Q: What does PBE give for Zn$_2$Sn$_2$P$_3$As [#5]?
A: The electron effective mass is 0.04 m_e.

Task: estimate the PBEsol result for Zn2HfSnO6 [R3] (-1% biaxial strain in the (0001) plane).
Answer: theoretical band gap 2.7 eV

Q: What does PBEsol give for TiMo2SnS8 [C2/m] (+2.25% uniaxial strain along [100])?
A: The density of states within about 0.4 eV of the Fermi energy is 0.482 states/eV per atom, the strain-induced change in total energy is 2.364 meV atom⁻¹ and the σ (uniaxial, tension positive) is 1.735 GPa.

Task: estimate the r2SCAN result for V2NbTa2C5 [Imm2] (on the lattice of Ti2NbTa2C5).
Answer: mean distance to the closest neighbouring atom 2.171 Å and ⟨d$_{NN}$⟩ (V site, 6-fold coordination) 2.180 Å

Q: What does MACE-MPA-0 (machine-learned potential) give for InCrO3 [R3c] (remark: without LO-TO splitting)?
A: The maximum zone-center phonon frequency (no LO-TO splitting) is 666 cm-1.

Q: What does SevenNet-0 (machine-learned potential) give for Pb$_2$ZrNbO$_6$ [#123]?
A: The modulus of rigidity (Hill average) is 58.40 GPa, the modulus of elasticity (Hill average) is 156.2 GPa, the C$_{11}$ is 232.7 GPa, the C$_{12}$ is 150.8 GPa, the C$_{13}$ is 96.05 GPa and the C$_{33}$ is 291.3 GPa.

Task: estimate the PBE result for RuCo$_2$NiSi$_8$ [#12].
Answer: formation energy from the elements -0.4 eV per atom

Q: What does PBE give for In$_2$Ga$_3$PSb$_4$ [#160] (biaxially strained by -2% in the (10$\bar{1}$0) plane)?
A: The a-axis lattice constant is 4.451 Å, the unit-cell edge length c is 53.27 Å, the mass per unit volume is 5.311 g cm⁻³, the mean distance to the closest neighbouring atom is 2.617 Å, the minimum first-shell distance around P is 2.367 Å and the longest P–X distance (X = first-shell neighbor) is 2.662 Å.